the Cu Σ27(115) GB with S segregated to the large-volume substitutional site in the 2× supercell was studied in r2SCAN (our DFT code, on a learned potential's structure, grain ang: 13.5, mesh ang: 32, relaxed ang: 9), where its energy of segregation per defect equals -0.65 eV and its interfacial energy of the grain boundary equals 0.48 J m-2.
Within r2SCAN (VASP, relaxed), an atom of boron inserted among 3 Ti, 2 Ge and 4 Si neighbours in a void of the amorphous Ti0.50(Si,Ge)0.50 contact film on Si0.5Ge0.5 (sample no. 16, site no. 2) is found to have a segregation energy ΔE_seg vs. bulk of 0.03 eV, an electron barrier height shift of -0.075 eV and a volume expansion caused by the dopant of -1.06 Å³.
Within HSE06+SOC, the Se-for-Si substitution at plane 3, site 1 (4-fold coordinated by Si) in wide sample 7 of the a-Ti0.50Si0.50-on-Si contact (remark: the film changed) is found to have a segregation energy ΔE_seg vs. bulk of -1.78 eV and an electron barrier height shift of -0.187 eV.
a Σ13(320) grain boundary in Rh with S at interstitial site 1, Si at the roomy substitutional site and P at the tight substitutional site was studied in r2SCAN (our DFT code, on a learned potential's structure, grain ang: 15, mesh ang: 45, relaxed ang: 10), where its energy of segregation per defect equals -1.17 eV and its interfacial energy of the grain boundary equals -0.59 J m-2.
B for Si in plane 2 (site 1, with 4 Si as neighbours) at a contact of amorphous Ti0.50Si0.50 on Si, sample 14 was studied in r2SCAN, where its volume expansion caused by the dopant equals -5.61 Å³, its remaining energy difference once the dopant is removed equals -0.00015 eV and its unrecovered volume change after removing the dopant (magnitude) equals 0.38 Å³.
Within BEEF-vdW (VASP), O/Pd(111) (1 L O2 at 700 K) is found to have a differential adsorption energy of atomic oxygen at the coverage reached of -1.22 eV and a mean adsorption energy of oxygen of -1.24 eV.
O migration along the O–Si⁴⁺–O path at the Si(001)/SiO2 interface (model A, around site 12, Si–O–Si angles 136° and 139°) was studied in r2SCAN (VASP, relaxed, cutoff ev: 600, force limit: 0.02, test path: True), where its hopping barrier equals 0.83 eV.
Within r2SCAN (VASP, cutoff ev: 650, free layers: 2, k points: 12, layers: 4), atomic oxygen on a +1% strained Zr(0001) surface is found to have an E_ads(O) at 1/4 ML of -6.35 eV.